Simulation summary

ωB97M-V/SMD//B3LYP-D4 with no outer waters run on aqueous [SbF(OH)3]⁻, seesaw, singlet finished: Sb charge in Knizia's intrinsic atomic orbital scheme = 1.58 e, IAO partial charge on coordinated F = -0.77 e, average IAO charge per hydroxide ligand = -0.60 e, IAO partial charge of the most positively charged hydrogen atom = 0.383 e
ωB97M-V//r²SCAN+rVV10 run on solid GaF3 in R-3c, etch reaction GaF3(s) + Hhfac(g) → GaF2(hfac)(g) + HF(g) (remark: only r2SCAN+rVV10 has a lab check's verdict) finished: energy change of the overall reaction per etched atom = 1.92 eV
ωB97M-V//ωB97X-D3(BJ) run on gas-phase dissociation SnCl3(acac)⁻ → SnCl2(acac) + Cl⁻, acac: acetylacetonato (remark: not checked against measurements) finished: dissociation energy (T = 0 K) = 1.92 eV
optB88-vdW//r²SCAN+rVV10 run on Ru (0001), bare, inhibitor layer of butylsilane (bound by SiH3(nBu) → SiC4H10* + H2), 1.57 nm² of surface per supercell (remark: r2SCAN+rVV10 missed its lab check on layers' densities and losses; some protons have moved) finished: saturation uptake per unit area, until sites run out or further molecules gain over 2.0 eV less than the first = 6.3 molecules per nm²
binary-encounter-Bethe (BEB) theory on Hartree-Fock orbitals with an ωB97M-V threshold run on gaseous SiF2Cl, name: chlorodifluorosilyl radical (remark: not checked against measurements) finished: E(σ_max) for electron-impact ionization = 89 eV
PBEsol ΔSCF on r²SCAN+rVV10 geometries run on bare Si(100) p(2×2) surface with tilted dimers, Si atom (bonded to 2 F, and to 2 Si of the surface) of intact adsorbed SiF2, surface coverage 0.85 nm⁻² (remark: not checked against measurements) finished: E_B(Si 2p3/2) − E_B(Si 2p3/2 of Si bonded to 2 F in gas-phase SiF2) = -3.76 eV
r2SCAN run on wurtzite GaN in P63mc, Sc on Ga's site, neutral finished: on-site force constant of Sc along the softest direction = 18.1 eV/Å², Sc self-force constant in the principal direction of intermediate stiffness = 21.3 eV/Å², maximum principal value of the onsite force-constant tensor Φ_ii of the scandium atom = 21.3 eV/Å²
PBEsol run on CaPtCd in Pnma, r2SCAN structure, axes b < a < c finished: ballistic conductance per unit area across the (001) plane = 0.433 ×10¹⁵ S/m², ballistic conductance per unit area across the (100) plane = 0.391 ×10¹⁵ S/m², ballistic conductance per unit area across the (010) plane = 0.403 ×10¹⁵ S/m², ballistic conductance per unit area across the (110) plane = 0.433 ×10¹⁵ S/m², ballistic conductance per unit area across the (101) plane = 0.402 ×10¹⁵ S/m², ballistic conductance per unit area across the (011) plane = 0.432 ×10¹⁵ S/m²
DD-RSH-CAM run on zinc-blende GeSi in F-43m, substitutional gadolinium impurity at the germanium site (remark: not converged with the cell's size; a charge may not be stable; this method missed its lab check on levels) finished: PL FWHM (300 K, electron capture, initial charge 0) = 0.27 eV
RPBE//rev-vdW-DF2 run on reaction Cu(CH3CH(CH2)CH3)* → Cu(CH3C(CH2)CH3)* + H* on Al-terminated θ-CuAl2(001) (remark: this method puts whole depositions too far uphill) finished: reaction energy with each species adsorbed separately = 0.27 eV
r²SCAN+rVV10//rev-vdW-DF2 run on the reaction H2O* + O* → 2 OH* on Ir(111) (remark: not checked against measurements) finished: reaction energy with each species adsorbed separately = 0.47 eV
r²SCAN+rVV10 run on freestanding Hf0.5Zr0.5O2 membrane with (101) faces and 12 cation layers, derived from the centrosymmetric Pbcn polymorph, Miller indices referred to a 4.9 × 5.7 × 5.2 Å cell, alternating Hf and Zr planes, clean surface (remark: not checked against measurements) finished: average bond length of 2-fold coordinated O at the surface with the higher vacuum level = 2.01 Å, mean net atomic charge from Bader analysis for oxygen bonded to 2 cations at the surface with the higher vacuum energy level = -1.24 e, average bond length of 3-fold coordinated O at the surface with the higher vacuum level = 2.11 Å, mean net atomic charge from Bader analysis for oxygen bonded to 3 cations at the surface with the higher vacuum energy level = -1.31 e
ωB97M-V//ωB97X-D3(BJ) run on gaseous Mo(MeCp)(CO)2(NO), name: dicarbonyl(methylcyclopentadienyl)(nitrosyl)molybdenum (remark: not checked against measurements; the double hybrid and the other functionals disagree) finished: IP_vert = 7.66 eV, adiabatic IP = 7.29 eV
r2SCAN run on interstitial O at the Σ5 (210)[001] symmetric tilt grain boundary in RuAl with the CsCl structure, optimal segregation site, A = 1.19 nm² per solute atom finished: nearest Al neighbor distance of the O solute = 1.77 Å, nearest Ru neighbor distance of the O solute = 2.19 Å, Voronoi volume V_V of solute O = 10.0 Å³
r²SCAN + T-matrix and Boltzmann transport run on 4H-SiC in P63mc, H on C's site, 4H polytype, quasi-cubic (k) C site, charge +1, H relaxed off the site, no free-carrier scattering, 1e20 defects/cm³ (remark: this method missed its lab check on dopants that give free carriers) finished: average phonon-defect scattering rate at 2 THz due to the mass difference only = 0.010 ns⁻¹, average phonon-defect scattering rate at 3 THz due to the mass difference only = 0.051 ns⁻¹, average phonon-defect scattering rate at 4 THz due to the mass difference only = 0.16 ns⁻¹, average phonon-defect scattering rate at 6 THz due to the mass difference only = 0.79 ns⁻¹, average phonon-defect scattering rate at 8 THz due to the mass difference only = 2.6 ns⁻¹, average phonon-defect scattering rate at 12 THz due to the mass difference only = 5.8 ns⁻¹
LAK on r²SCAN geometries run on amorphous indium gallium zinc oxide with an atomic ratio of In:Ga:Zn = 3:1:2, Zn atom (bonded to 4 O; 3.97 Å from the defect) at an O vacancy (charge 0; the missing O was bonded to 3 In and 1 Zn; nearest metals Zn at 1.5 Å, In at 2.0 Å, In at 2.4 Å, In at 2.7 Å and In at 3.4 Å) (remark: such values missed their lab check; a learned potential made the glass; includes a lasting rearrangement of the glass) finished: zinc-67 quadrupolar coupling C_Q = 25.0 MHz
r²SCAN-D4//ωB97X-D3(BJ) run on gas-phase DI process e⁻ + NbCl5(NH3) → 2e⁻ + NbCl5⁺ + NH3 (remark: not checked against measurements) finished: thermochemical threshold at 0 K = 11.06 eV
r²SCAN+rVV10 run on hydrogen-terminated germanium (100)-(2×1) with one hydrogen atom at each end of every dimer, band of the Ge-Cl stretch of Cl bonded to Ge (one mode per cell) at the reacting site after the step Ge-H* + HfCl4 → Ge-Cl* + HfHCl3, computational cell 1.3 nm² in area (remark: the product may have lower forms) finished: vibrational frequency in the harmonic approximation = 380 cm^-1
scalar-relativistic r²SCAN run on isolated neutral Ne–Ru diatomic system, most stable electronic state found, plus sign indicates excess positive charge on the Ru side finished: dipole moment with the atoms 1.1 Å apart = -3.08 D, dipole moment with the atoms 1.2 Å apart = -2.54 D, dipole moment with the atoms 1.3 Å apart = -1.96 D, dipole moment with the atoms 1.4 Å apart = -1.82 D, dipole moment with the atoms 1.5 Å apart = -1.39 D, dipole moment with the atoms 1.6 Å apart = -1.07 D
LAK on r²SCAN geometries run on In-Ga-O in the amorphous phase (In:Ga at. ratio 3:1), O atom (neighbours Ga at 1.84 Å (which has 4 O), In at 2.08 Å (5 O), In at 2.13 Å (5 O); 2.16 Å from the defect) at an O vacancy (charge +2; the missing O was bonded to 4 In; nearest metals In at 2.3 Å, In at 2.3 Å, In at 2.5 Å, In at 3.0 Å and In at 3.2 Å) (remark: such values missed their lab check; a learned potential made the glass; includes a lasting rearrangement of the glass) finished: ¹⁷O C_Q = 5.55 MHz, electric field gradient asymmetry parameter = 0.14
CCSD(T)//ωB97X-D3(BJ) run on the gas-phase dissociation SiMe2Cl → SiMe2 + Cl (remark: not checked against measurements) finished: 0 K bond dissociation energy = 3.72 eV
r²SCAN+rVV10 run on GeSe2 in non-crystalline form, reaction Se-Se + HF → Se-F + H-Se of one molecule with one Se-Se bond, at one 2.41 Å bond picked for a low transition state and for a low product, with the attacked Se bonded to 1 Ge and 1 Se, and the leaving Se to 1 Ge and 1 Se at an angle of 86° to the bond (remark: this method missed its lab check on reaction energies; a learned potential made the glass) finished: E(product) − E(empty glass) − E(free molecule) = 0.74 eV
HSE06 on r²SCAN geometries run on reduced-density amorphous InGaZnO4 (ρ = 5.53 g cm⁻³), O atom (bonded to 1 In, 1 Ga and 2 Zn; 3.21 Å from the defect) at interstitial H (charge +1; as a hydroxyl; nearest metals Ga at 2.3 Å, Zn at 2.6 Å, Zn at 2.7 Å, Ga at 2.9 Å and In at 3.1 Å) (remark: such values missed their lab check; a learned potential made the glass) finished: ¹⁷O C_Q = -4.00 MHz
LAK + Landauer transport run on substitutional Si on Ni sites at the Σ3 (112)[1-10] STGB in CsCl-structured NiAl, 2.49 solute atoms/nm² (remark: the same calculation in r2SCAN missed its lab check on pure metals' clean boundaries; the solute changed the boundary's structure; may not be converged) finished: excess specific resistance relative to the clean boundary = 0.243 fΩ m², resistance-area product = 0.549 fΩ m², mean probability of electron backscattering at the interface = 36.5 %, area-normalised Landauer conductance, G/A = 0.6637 ×10¹⁵ S/m²